Relaxed structures from a DFT study of As on Ga's site in free-standing monolayer GaS

They can include metastable forms and reference structures, such as a clean host or a free molecule. Learned potentials proposed many of the starting structures, and made any amorphous part.

A slab (AsGa71S72, charge +2), relaxed in HSE06:
144
Lattice="21.5908 0 0 -10.7954 18.6982 0 0 0 21" pbc="T T F"
S 3.628 2.094 8.165
S 7.21 2.079 8.224
S 10.795 2.077 8.229
S 14.38 2.079 8.224
S 17.962 2.094 8.166
S -0.001 2.153 8.215
S -1.807 5.21 8.206
S 1.806 5.209 8.207
S 5.406 5.204 8.224
S 8.999 5.195 8.228
S 12.591 5.195 8.228
S 16.185 5.204 8.224
S -3.601 8.315 8.23
S 0 8.312 8.226
S 3.601 8.314 8.23
S 7.197 8.31 8.228
S 10.795 8.306 8.228
S 14.394 8.31 8.228
S -5.395 11.422 8.231
S -1.799 11.427 8.231
S 1.799 11.427 8.231
S 5.395 11.422 8.23
S 8.991 11.414 8.224
S 12.6 11.414 8.224
S -7.187 14.528 8.207
S -3.597 14.542 8.227
S 0 14.542 8.231
S 3.596 14.542 8.227
S 7.187 14.529 8.207
S 10.795 14.508 8.165
S -8.931 17.621 8.216
S 8.931 17.622 8.216
S -5.38 17.657 8.207
S -1.794 17.659 8.231
S 1.794 17.659 8.23
S 5.38 17.658 8.206
Ga 0 0 8.792
Ga 3.676 0.051 9.247
Ga 17.914 0.051 9.248
Ga 1.883 3.157 9.247
Ga 19.708 3.158 9.248
Ga 9.002 15.489 9.248
Ga 12.589 15.488 9.248
Ga 7.219 0.006 9.291
Ga 10.795 0.005 9.301
Ga 14.371 0.006 9.29
Ga 5.434 3.137 9.279
Ga 9.009 3.125 9.298
Ga 12.581 3.125 9.298
Ga 16.156 3.137 9.279
Ga 0 6.246 9.281
Ga 3.615 6.249 9.29
Ga 7.211 6.24 9.297
Ga 10.795 6.232 9.299
Ga 14.379 6.24 9.297
Ga 17.976 6.249 9.29
Ga 5.402 9.346 9.301
Ga 8.997 9.333 9.297
Ga 12.593 9.333 9.297
Ga 16.188 9.346 9.301
Ga -1.801 9.354 9.298
Ga 1.8 9.354 9.298
Ga 7.191 12.443 9.29
Ga 10.795 12.423 9.278
Ga 14.4 12.443 9.291
Ga -3.595 12.461 9.298
Ga 0 12.465 9.3
Ga 3.594 12.461 9.298
Ga -5.386 15.575 9.282
Ga -1.794 15.58 9.298
Ga 1.794 15.58 9.298
Ga 5.386 15.575 9.281
As 0 0 11.613
Ga 3.676 0.071 11.699
Ga 17.916 0.07 11.7
Ga 1.899 3.147 11.699
Ga 5.434 3.138 11.749
Ga 16.156 3.138 11.749
Ga 19.693 3.147 11.7
Ga 0 6.235 11.741
Ga 10.795 12.422 11.748
Ga 9.019 15.48 11.699
Ga 12.572 15.48 11.699
Ga -5.396 15.58 11.741
Ga 5.395 15.58 11.741
Ga 7.208 0.008 11.758
Ga 10.795 0.006 11.766
Ga 14.382 0.009 11.757
Ga 9.008 3.124 11.762
Ga 12.582 3.124 11.762
Ga 3.612 6.238 11.757
Ga 7.21 6.239 11.762
Ga 10.795 6.232 11.764
Ga 14.38 6.239 11.762
Ga 17.979 6.238 11.757
Ga -1.8 9.35 11.76
Ga 1.8 9.35 11.76
Ga 5.403 9.346 11.765
Ga 8.997 9.334 11.761
Ga 12.594 9.334 11.762
Ga 16.188 9.346 11.765
Ga -3.598 12.464 11.761
Ga 0 12.465 11.763
Ga 3.598 12.464 11.76
Ga 7.199 12.451 11.757
Ga 14.392 12.451 11.757
Ga -1.798 15.582 11.761
Ga 1.798 15.582 11.761
S -0.001 1.97 12.695
S -9.09 17.713 12.695
S 9.089 17.713 12.696
S 3.61 2.084 12.829
S 7.198 2.08 12.825
S 10.795 2.078 12.835
S 14.392 2.079 12.825
S 17.98 2.084 12.829
S -1.786 5.159 12.814
S 1.786 5.159 12.813
S 5.4 5.194 12.825
S 8.997 5.194 12.833
S 12.594 5.194 12.833
S 16.19 5.194 12.825
S -3.596 8.302 12.828
S 0 8.292 12.821
S 3.596 8.302 12.828
S 7.198 8.309 12.835
S 10.795 8.309 12.833
S 14.393 8.31 12.835
S -5.404 11.433 12.829
S -1.802 11.425 12.829
S 1.801 11.425 12.829
S 5.403 11.433 12.828
S 8.997 11.424 12.825
S 12.593 11.424 12.825
S 0 14.545 12.829
S 10.795 14.529 12.829
S -7.221 14.571 12.814
S -3.614 14.552 12.822
S 3.614 14.552 12.821
S 7.22 14.571 12.813
S -5.434 17.665 12.814
S -1.808 17.661 12.829
S 1.808 17.661 12.828
S 5.434 17.665 12.814

A slab (AsGa71S72, charge +1, net moment 1 μB), relaxed in HSE06:
144
Lattice="21.5908 0 0 -10.7954 18.6982 0 0 0 21" pbc="T T F"
S 3.636 2.099 8.041
S 7.226 2.084 8.107
S 10.814 2.08 8.138
S 0.009 2.152 8.082
S -1.808 5.2 8.127
S 1.814 5.232 8.082
S 5.418 5.216 8.108
S 9.014 5.204 8.133
S -3.605 8.308 8.15
S -0.003 8.317 8.126
S 3.608 8.33 8.122
S 7.208 8.325 8.139
S -5.403 11.422 8.149
S -1.802 11.425 8.135
S 1.802 11.433 8.137
S 5.404 11.441 8.149
S -7.196 14.532 8.126
S -3.594 14.537 8.125
S 0.007 14.542 8.137
S -8.927 17.63 8.083
S -5.358 17.654 8.081
S -1.777 17.658 8.121
S 1.815 17.658 8.148
S 17.976 2.05 8.167
S 14.4 2.075 8.163
S 12.603 5.196 8.156
S 16.192 5.188 8.164
S 10.801 8.317 8.156
S 14.393 8.31 8.161
S 8.997 11.433 8.163
S 12.589 11.429 8.163
S 3.611 14.55 8.163
S 10.764 14.543 8.167
S 7.212 14.565 8.206
S 5.424 17.661 8.205
S 9.019 17.672 8.256
Ga 0.107 0.063 8.966
Ga 3.669 0.033 9.107
Ga 1.863 3.161 9.106
Ga 7.226 0.006 9.171
Ga 10.808 0.003 9.202
Ga 14.39 0.002 9.234
Ga 5.433 3.137 9.151
Ga 9.017 3.127 9.193
Ga 12.598 3.12 9.222
Ga 16.18 3.119 9.236
Ga 19.755 3.136 9.173
Ga 0.006 6.242 9.176
Ga 7.216 6.246 9.194
Ga 10.804 6.238 9.218
Ga 14.392 6.235 9.229
Ga 17.985 6.238 9.218
Ga 3.618 6.255 9.172
Ga 12.596 9.346 9.229
Ga 16.191 9.348 9.223
Ga -1.801 9.352 9.203
Ga 1.802 9.354 9.193
Ga 5.406 9.358 9.204
Ga 9.002 9.35 9.222
Ga -3.597 12.463 9.202
Ga -0.001 12.465 9.202
Ga 3.598 12.466 9.217
Ga 7.196 12.461 9.236
Ga 10.791 12.453 9.236
Ga 14.395 12.457 9.216
Ga 12.594 15.541 9.173
Ga -5.387 15.583 9.174
Ga -1.793 15.582 9.192
Ga 1.8 15.581 9.216
Ga 17.979 0.014 9.308
Ga 5.391 15.578 9.261
Ga 9.002 15.563 9.308
Ga 7.207 0.01 11.635
Ga 3.677 0.065 11.555
Ga 1.893 3.149 11.555
Ga 5.436 3.139 11.617
Ga 19.722 3.116 11.626
Ga 0.005 6.224 11.636
Ga 3.611 6.236 11.637
Ga 12.56 15.521 11.626
Ga -5.402 15.59 11.635
As 10.784 18.691 11.564
Ga 10.785 0.003 11.665
Ga 9.011 3.126 11.655
Ga 12.592 3.121 11.684
Ga 16.178 3.114 11.701
Ga 7.213 6.241 11.656
Ga 10.802 6.236 11.681
Ga 14.392 6.235 11.692
Ga 17.989 6.225 11.683
Ga -1.803 9.344 11.665
Ga 1.794 9.34 11.655
Ga 5.395 9.339 11.666
Ga 8.999 9.345 11.685
Ga 12.596 9.347 11.692
Ga 16.19 9.347 11.686
Ga 7.177 12.435 11.696
Ga -3.604 12.465 11.664
Ga -0.011 12.459 11.664
Ga 3.584 12.451 11.679
Ga 10.785 12.454 11.701
Ga 14.386 12.466 11.681
Ga -1.809 15.582 11.654
Ga 1.78 15.576 11.679
Ga 5.364 15.563 11.721
Ga 3.562 18.696 11.695
Ga 8.941 15.562 11.776
Ga 7.15 18.66 11.775
S 0.058 2.006 12.581
S -9.026 17.746 12.581
S 3.621 2.09 12.679
S 7.199 2.083 12.703
S 10.789 2.077 12.736
S -1.773 5.155 12.722
S 1.803 5.165 12.693
S 5.403 5.193 12.704
S 8.997 5.194 12.733
S -3.593 8.301 12.743
S -0.002 8.286 12.717
S 3.59 8.292 12.721
S 7.194 8.305 12.738
S -5.403 11.437 12.742
S -1.809 11.421 12.731
S 1.782 11.409 12.732
S -0.024 14.537 12.731
S -7.216 14.585 12.721
S -3.62 14.553 12.716
S -5.418 17.677 12.693
S -1.818 17.661 12.72
S 1.766 17.653 12.749
S 14.384 2.076 12.762
S 17.997 2.079 12.774
S 12.595 5.195 12.754
S 16.197 5.192 12.758
S 10.797 8.31 12.755
S 14.396 8.312 12.758
S 5.376 11.401 12.75
S 8.991 11.419 12.763
S 12.595 11.432 12.757
S 3.563 14.522 12.761
S 7.152 14.494 12.79
S 10.799 14.547 12.775
S 5.331 17.645 12.79
S 8.818 17.558 12.959

A slab (AsGa71S72), relaxed in HSE06:
144
Lattice="21.5908 0 0 -10.7954 18.6982 0 0 0 21" pbc="T T F"
S 10.795 14.489 7.823
S -8.924 17.599 7.83
S 8.924 17.599 7.83
S 7.182 8.281 7.948
S 10.795 8.279 7.933
S 14.409 8.281 7.947
S -5.375 11.397 7.924
S 5.376 11.398 7.925
S 8.983 11.387 7.897
S 12.608 11.387 7.897
S -7.157 14.495 7.866
S -3.585 14.539 7.934
S 3.586 14.539 7.934
S 7.157 14.496 7.867
S -5.391 17.668 7.937
S 5.391 17.668 7.938
S 7.173 2.083 7.99
S 10.795 2.077 7.977
S 14.418 2.083 7.99
S 5.378 5.179 7.992
S 8.988 5.178 7.968
S 12.603 5.178 7.968
S 16.213 5.179 7.992
S -3.576 8.284 7.973
S 0 8.277 8.013
S 3.576 8.284 7.974
S -1.79 11.412 7.961
S 1.791 11.412 7.962
S 0 14.545 7.951
S -1.801 17.669 7.965
S 1.801 17.669 7.966
S 3.534 2.12 8.065
S 18.057 2.12 8.065
S -1.771 5.128 8.129
S 1.771 5.128 8.129
S 0 1.991 8.157
Ga 10.795 18.459 8.846
Ga 10.796 12.424 8.934
Ga 8.981 15.513 8.877
Ga 12.61 15.513 8.876
Ga 3.602 0.001 8.991
Ga 7.193 0.002 9.034
Ga 10.796 0.002 9.037
Ga 14.398 0.002 9.035
Ga 17.989 0.002 8.991
Ga 8.989 3.11 9.044
Ga 12.602 3.11 9.044
Ga 7.186 6.215 9.037
Ga 10.795 6.214 9.022
Ga 14.405 6.215 9.037
Ga -5.384 9.328 9.013
Ga 5.384 9.328 9.013
Ga 8.991 9.319 8.99
Ga 12.6 9.319 8.99
Ga 7.185 12.432 8.964
Ga 14.407 12.431 8.963
Ga -3.594 12.458 9.003
Ga 0 12.466 9.023
Ga 3.595 12.458 9.004
Ga -5.396 15.572 8.974
Ga -1.797 15.583 9.016
Ga 1.798 15.583 9.016
Ga 5.397 15.572 8.975
Ga 5.381 3.119 9.084
Ga 16.209 3.12 9.084
Ga -3.595 6.225 9.084
Ga 3.595 6.225 9.084
Ga -1.794 9.34 9.052
Ga 1.795 9.34 9.052
Ga 0 6.234 9.164
Ga -1.755 3.076 9.291
Ga 1.755 3.076 9.291
As 0.003 0.043 11.324
Ga 9.012 15.505 11.326
Ga 12.581 15.502 11.325
Ga 3.598 0.051 11.446
Ga 17.994 0.052 11.446
Ga 10.796 12.428 11.397
Ga 7.204 12.458 11.427
Ga 14.388 12.457 11.426
Ga -5.416 15.582 11.435
Ga 5.416 15.583 11.436
Ga 7.179 0.006 11.498
Ga 10.796 0.003 11.499
Ga 14.412 0.006 11.498
Ga 5.373 3.126 11.546
Ga 8.99 3.111 11.506
Ga 12.6 3.111 11.506
Ga 16.217 3.127 11.546
Ga 7.194 6.226 11.499
Ga 10.795 6.221 11.484
Ga 14.396 6.226 11.499
Ga -3.62 6.292 11.535
Ga 3.62 6.291 11.536
Ga 8.997 9.332 11.451
Ga 12.594 9.332 11.451
Ga -5.406 9.369 11.474
Ga -1.805 9.38 11.516
Ga 1.805 9.38 11.516
Ga 5.407 9.369 11.474
Ga -3.608 12.481 11.465
Ga 0 12.488 11.484
Ga 3.608 12.482 11.465
Ga -1.804 15.592 11.477
Ga 1.805 15.592 11.477
Ga 0 6.29 11.621
Ga -1.67 3.165 11.791
Ga 1.668 3.165 11.791
S 10.796 14.516 12.439
S -9.098 17.612 12.35
S 9.101 17.616 12.35
S 7.204 8.32 12.538
S 10.796 8.31 12.529
S 14.387 8.32 12.538
S 9.004 11.423 12.491
S 12.588 11.423 12.49
S -5.418 11.454 12.524
S 5.419 11.454 12.525
S -7.228 14.545 12.478
S 7.23 14.547 12.479
S -3.622 14.562 12.523
S 0 14.565 12.546
S 3.623 14.563 12.523
S -5.45 17.648 12.525
S 5.451 17.648 12.526
S 3.596 2.052 12.62
S 7.192 2.071 12.577
S 10.795 2.075 12.568
S 14.398 2.072 12.577
S 17.994 2.053 12.62
S 5.408 5.21 12.596
S 9 5.193 12.562
S 12.591 5.193 12.561
S 16.182 5.21 12.596
S -3.627 8.379 12.581
S 0 8.4 12.618
S 3.627 8.379 12.581
S -1.81 11.473 12.551
S 1.811 11.473 12.552
S -1.812 17.661 12.554
S 1.813 17.661 12.554
S -1.86 5.337 12.658
S 1.86 5.336 12.659
S -0.001 2.574 13.177

A slab (AsGa71S72), relaxed in HSE06:
144
Lattice="21.5908 0 0 -10.7954 18.6982 0 0 0 21" pbc="T T F"
S 1.81 5.214 8.149
S -5.375 17.659 8.149
S 0.01 2.121 8.19
S 3.617 2.088 8.209
S 7.208 2.078 8.19
S 10.799 2.078 8.177
S 14.388 2.072 8.177
S 17.967 2.051 8.157
S -1.798 5.205 8.17
S 5.404 5.204 8.191
S 9.002 5.197 8.181
S 12.599 5.196 8.179
S 16.195 5.192 8.182
S -3.603 8.309 8.184
S -0.003 8.307 8.189
S 3.599 8.312 8.185
S 7.2 8.313 8.177
S 10.799 8.313 8.178
S 14.395 8.311 8.182
S -5.401 11.424 8.183
S -1.805 11.423 8.179
S 1.791 11.423 8.181
S 5.386 11.421 8.174
S 8.989 11.424 8.177
S 12.594 11.429 8.182
S -7.187 14.539 8.17
S -3.603 14.542 8.188
S -0.008 14.538 8.181
S 3.588 14.537 8.187
S 7.177 14.532 8.187
S 10.76 14.534 8.157
S -8.954 17.647 8.19
S 5.378 17.648 8.187
S 8.902 17.605 8.177
S -1.797 17.659 8.185
S 1.789 17.652 8.174
Ga 10.713 18.651 8.983
Ga 10.799 0.001 9.245
Ga 9.01 3.121 9.249
Ga 12.597 3.117 9.244
Ga 16.185 3.11 9.244
Ga 19.739 3.123 9.203
Ga -3.6 6.233 9.248
Ga 0.015 6.226 9.244
Ga 7.208 6.243 9.249
Ga 10.802 6.237 9.245
Ga 14.395 6.233 9.247
Ga -1.804 9.349 9.248
Ga 1.797 9.35 9.25
Ga 5.401 9.352 9.246
Ga 8.998 9.351 9.245
Ga 12.596 9.35 9.247
Ga -7.197 12.464 9.248
Ga -3.601 12.461 9.248
Ga -0.006 12.462 9.248
Ga 3.591 12.46 9.249
Ga 7.182 12.455 9.249
Ga 10.786 12.462 9.243
Ga 12.574 15.533 9.203
Ga -5.396 15.599 9.244
Ga -1.8 15.58 9.249
Ga 1.791 15.578 9.249
Ga 3.582 18.69 9.249
Ga 3.661 0.018 9.273
Ga 17.925 0.005 9.317
Ga 5.427 3.133 9.261
Ga 1.846 3.162 9.273
Ga 3.597 6.239 9.251
Ga 16.191 9.348 9.252
Ga 8.967 15.521 9.317
Ga 5.383 15.574 9.27
Ga -3.594 18.694 9.251
As 0.942 0.543 11.127
Ga 19.726 3.092 11.649
Ga 12.54 15.537 11.648
Ga 3.75 0.013 11.73
Ga 10.808 0.001 11.705
Ga 5.443 3.142 11.721
Ga 9.02 3.124 11.709
Ga 12.605 3.117 11.705
Ga 16.199 3.096 11.708
Ga 1.886 3.241 11.73
Ga -3.592 6.219 11.712
Ga 0.016 6.229 11.712
Ga 7.215 6.249 11.709
Ga 10.807 6.239 11.707
Ga 14.4 6.232 11.708
Ga 3.61 6.259 11.721
Ga -1.806 9.349 11.708
Ga 16.191 9.348 11.714
Ga 1.796 9.351 11.71
Ga 5.405 9.36 11.706
Ga 9.002 9.358 11.706
Ga 12.597 9.355 11.708
Ga -7.206 12.478 11.711
Ga -3.602 12.46 11.708
Ga -0.008 12.461 11.71
Ga 3.59 12.46 11.712
Ga 7.182 12.469 11.709
Ga 10.781 12.48 11.708
Ga -5.393 15.598 11.711
Ga -1.799 15.579 11.71
Ga 1.791 15.578 11.711
Ga 5.388 15.577 11.735
Ga -3.57 18.695 11.72
Ga 3.594 18.684 11.709
Ga 8.957 15.662 11.78
Ga 7.247 18.624 11.78
S 0.036 2.013 12.599
S -9.034 17.723 12.599
S 3.644 2.104 12.784
S 7.227 2.081 12.78
S 10.809 2.079 12.775
S 14.394 2.072 12.769
S 17.991 2.066 12.777
S -1.778 5.151 12.755
S 5.416 5.218 12.781
S 9.009 5.201 12.774
S 12.602 5.195 12.773
S 16.198 5.184 12.768
S -3.597 8.3 12.775
S -0.009 8.307 12.769
S 3.607 8.33 12.777
S 7.205 8.321 12.775
S 10.8 8.316 12.773
S 14.394 8.31 12.776
S -5.406 11.433 12.775
S -1.808 11.422 12.777
S 1.788 11.422 12.777
S 5.388 11.421 12.778
S 8.992 11.43 12.769
S 12.589 11.436 12.768
S -3.605 14.537 12.769
S -0.01 14.535 12.777
S 3.576 14.53 12.779
S 7.168 14.512 12.788
S 10.784 14.548 12.778
S -7.223 14.583 12.755
S -1.779 17.657 12.776
S 1.79 17.654 12.777
S 5.357 17.65 12.788
S 8.985 17.653 12.787
S 1.82 5.271 12.851
S -5.32 17.638 12.851

A slab (AsGa71S72, charge -1, net moment 1 μB), relaxed in r2SCAN+rVV10:
144
Lattice="21.4627 0 0 -10.7314 18.5873 0 0 0 21" pbc="T T F"
S 8.817 17.468 7.751
S 7.111 14.403 7.913
S 10.757 14.427 7.925
S -8.897 17.507 7.908
S 7.124 2.065 8.044
S 10.725 2.063 8.018
S 14.328 2.069 8.018
S 5.347 5.139 8.046
S 8.933 5.148 8.016
S 16.116 5.149 8.025
S 12.526 5.151 8.008
S -3.559 8.241 8.018
S 3.557 8.231 8.022
S 7.141 8.233 8
S 10.733 8.237 7.983
S 14.322 8.239 7.996
S -5.35 11.342 7.983
S -1.785 11.345 8.013
S 1.777 11.339 8.008
S 5.345 11.326 7.972
S 8.937 11.329 7.952
S 12.534 11.331 7.957
S -7.135 14.435 7.979
S 3.555 14.444 7.971
S -3.577 14.457 8.001
S -0.01 14.454 7.999
S -5.391 17.566 8.043
S -1.806 17.559 8.016
S 1.775 17.559 8
S 5.335 17.555 7.955
S 0.009 2.027 8.109
S 17.954 2.097 8.105
S -1.764 5.113 8.148
S 0.001 8.228 8.057
S 3.515 2.077 8.162
S 1.767 5.093 8.188
Ga 10.634 18.38 8.846
Ga 8.922 15.456 8.921
Ga 8.94 9.274 9.049
Ga 7.143 12.363 9.023
Ga 10.736 12.37 9.012
Ga 14.316 12.374 9.047
Ga 5.359 15.483 9.015
Ga 7.167 18.556 9.015
Ga 8.929 3.087 9.099
Ga 12.528 3.089 9.086
Ga 16.12 3.094 9.12
Ga -3.569 6.185 9.129
Ga 3.576 6.182 9.145
Ga 7.14 6.175 9.096
Ga 10.731 6.18 9.075
Ga 14.324 6.179 9.084
Ga -5.352 9.282 9.07
Ga -1.784 9.281 9.106
Ga 1.784 9.278 9.107
Ga 5.351 9.273 9.071
Ga 12.526 9.277 9.051
Ga -3.578 12.388 9.072
Ga -0.003 12.388 9.079
Ga 3.572 12.381 9.055
Ga -8.932 15.479 9.05
Ga -5.372 15.485 9.083
Ga -1.796 15.489 9.08
Ga 1.782 15.488 9.063
Ga -3.597 18.585 9.11
Ga -0.011 18.583 9.085
Ga 3.576 18.582 9.071
Ga 5.344 3.09 9.161
Ga -0.006 6.189 9.212
Ga -7.203 18.564 9.156
Ga -1.715 3.046 9.315
Ga 1.724 3.031 9.348
As 21.193 0.273 11.199
Ga 17.905 0.004 11.448
Ga 10.742 12.384 11.447
Ga 8.968 15.459 11.353
Ga 14.325 -0.001 11.51
Ga 8.935 3.089 11.536
Ga 12.531 3.09 11.523
Ga 7.15 6.187 11.533
Ga 10.734 6.187 11.511
Ga 14.319 6.185 11.521
Ga -5.367 9.311 11.506
Ga -1.789 9.311 11.545
Ga 1.795 9.312 11.546
Ga 5.375 9.315 11.507
Ga 8.946 9.289 11.485
Ga 12.523 9.288 11.487
Ga -7.154 12.396 11.481
Ga -3.582 12.402 11.509
Ga 0.003 12.405 11.515
Ga 3.587 12.403 11.492
Ga 7.166 12.396 11.46
Ga -5.377 15.492 11.521
Ga -1.791 15.495 11.518
Ga 1.795 15.495 11.5
Ga 5.378 15.496 11.453
Ga -8.937 15.558 11.493
Ga -3.591 18.585 11.545
Ga 0.001 18.584 11.522
Ga 5.337 3.094 11.595
Ga 16.132 3.097 11.554
Ga -3.582 6.236 11.557
Ga -0.007 6.229 11.646
Ga 3.601 6.246 11.571
Ga -7.236 18.552 11.602
Ga -1.627 3.081 11.787
Ga 1.663 3.103 11.833
S 9.026 17.531 12.391
S 8.951 11.363 12.535
S 12.515 11.356 12.546
S 10.72 14.448 12.487
S 7.184 14.474 12.5
S 17.893 2.016 12.609
S 7.163 2.06 12.628
S 10.738 2.061 12.596
S 14.316 2.056 12.597
S 5.382 5.18 12.644
S 8.952 5.163 12.598
S 12.52 5.16 12.59
S 16.091 5.168 12.621
S -3.6 8.314 12.614
S 3.608 8.326 12.623
S 7.164 8.273 12.576
S 10.733 8.262 12.567
S 14.305 8.265 12.573
S -5.376 11.372 12.575
S -1.79 11.39 12.593
S 1.803 11.395 12.588
S 5.388 11.389 12.562
S -7.166 14.438 12.556
S -3.577 14.46 12.587
S 0.01 14.47 12.584
S 3.599 14.469 12.553
S -5.363 17.542 12.605
S 5.389 17.538 12.552
S -1.781 17.553 12.6
S 1.801 17.553 12.581
S 3.586 2.042 12.677
S -1.847 5.278 12.686
S 1.849 5.291 12.684
S 0.003 8.334 12.653
S -8.95 17.502 12.651
S 0.009 2.557 13.249

A slab (AsGa71S72, charge -2), relaxed in r2SCAN+rVV10:
144
Lattice="21.4627 0 0 -10.7314 18.5873 0 0 0 21" pbc="T T F"
S 8.791 17.444 7.694
S 7.118 14.406 7.94
S 5.319 17.55 7.944
S 0.017 2.09 8.037
S 10.711 2.062 8.03
S 14.315 2.066 8.01
S 8.926 5.146 8.036
S 12.517 5.153 8.01
S 16.11 5.155 8.007
S 3.561 8.236 8.035
S 7.14 8.233 8.024
S 10.729 8.241 8.003
S 14.316 8.248 8.004
S -3.568 8.266 8.008
S 1.778 11.346 8.019
S 5.351 11.332 7.994
S 8.942 11.337 7.984
S 12.529 11.341 7.987
S -5.36 11.362 8
S -1.792 11.36 8.026
S 3.551 14.443 7.982
S 10.778 14.442 8.004
S -3.597 14.47 8.039
S -0.02 14.459 8.018
S -8.948 17.526 7.992
S -1.828 17.559 8.04
S 1.761 17.557 8.008
S 7.109 2.061 8.074
S 17.945 2.087 8.07
S 5.341 5.127 8.071
S -1.773 5.173 8.076
S 0.004 8.245 8.052
S -7.167 14.466 8.079
S -5.439 17.576 8.144
S 3.505 2.047 8.245
S 1.771 5.099 8.203
Ga 10.534 18.466 8.826
Ga 8.926 15.485 8.948
Ga 5.357 15.493 9.026
Ga 7.184 18.547 9.005
Ga 8.916 3.081 9.119
Ga 12.524 3.086 9.086
Ga 16.126 3.09 9.095
Ga -3.567 6.198 9.112
Ga 7.131 6.17 9.117
Ga 10.728 6.18 9.087
Ga 14.326 6.178 9.079
Ga -5.354 9.295 9.075
Ga -1.786 9.286 9.106
Ga 1.782 9.282 9.116
Ga 5.349 9.277 9.091
Ga 8.938 9.279 9.073
Ga 12.525 9.284 9.069
Ga -3.585 12.397 9.097
Ga -0.005 12.392 9.092
Ga 3.572 12.385 9.07
Ga 7.147 12.373 9.052
Ga 10.739 12.379 9.061
Ga 14.309 12.381 9.089
Ga -1.808 15.492 9.109
Ga 1.779 15.489 9.074
Ga -0.024 18.58 9.098
Ga 3.576 18.579 9.07
Ga 7.117 -0.002 9.156
Ga 5.331 3.081 9.207
Ga -0.019 6.195 9.205
Ga 3.571 6.184 9.162
Ga -8.954 15.533 9.188
Ga -5.382 15.491 9.164
Ga -1.722 3.097 9.251
Ga -7.277 18.549 9.293
Ga 1.692 3.029 9.376
As 21.101 0.422 11.111
Ga 8.998 15.51 11.384
Ga 7.222 18.565 11.432
Ga 12.536 3.085 11.522
Ga 16.148 3.088 11.528
Ga -3.545 6.207 11.545
Ga 10.735 6.185 11.522
Ga 14.331 6.176 11.515
Ga -5.353 9.297 11.51
Ga -1.786 9.298 11.547
Ga 5.374 9.32 11.526
Ga 8.945 9.293 11.509
Ga 12.526 9.287 11.505
Ga -7.138 12.375 11.518
Ga -3.576 12.396 11.536
Ga 0.008 12.4 11.528
Ga 3.589 12.403 11.506
Ga 7.176 12.416 11.487
Ga 10.75 12.391 11.493
Ga -1.787 15.491 11.548
Ga 1.803 15.495 11.512
Ga 5.38 15.508 11.465
Ga 0.007 18.579 11.533
Ga 3.608 18.58 11.509
Ga 5.327 3.079 11.638
Ga 8.93 3.084 11.557
Ga -0.04 6.194 11.643
Ga 3.594 6.243 11.586
Ga 7.142 6.183 11.555
Ga 1.789 9.303 11.554
Ga -5.369 15.488 11.599
Ga -3.581 18.577 11.587
Ga -1.573 2.863 11.689
Ga -8.915 15.613 11.652
Ga -7.315 18.496 11.752
Ga 1.642 3.072 11.867
S 9.081 17.586 12.388
S 10.708 14.441 12.537
S 7.195 14.5 12.508
S 17.889 1.995 12.575
S 10.745 2.06 12.603
S 14.324 2.058 12.583
S 8.954 5.164 12.612
S 12.527 5.157 12.589
S 16.102 5.158 12.597
S -3.592 8.294 12.606
S 0.001 8.318 12.647
S 3.607 8.33 12.635
S 7.162 8.272 12.595
S 10.734 8.256 12.582
S 14.313 8.252 12.574
S -5.357 11.343 12.6
S 12.521 11.34 12.581
S -1.78 11.377 12.602
S 1.806 11.388 12.598
S 5.392 11.397 12.579
S 8.949 11.36 12.566
S -7.135 14.382 12.612
S -3.551 14.442 12.632
S 0.022 14.464 12.599
S 3.602 14.467 12.564
S -1.757 17.549 12.628
S 5.383 17.538 12.559
S 1.81 17.555 12.586
S 3.577 2.047 12.725
S 7.171 2.061 12.665
S -1.847 5.22 12.651
S 5.378 5.182 12.668
S 1.839 5.293 12.678
S -5.321 17.542 12.661
S -8.784 17.378 12.999
S -0.001 2.603 13.306
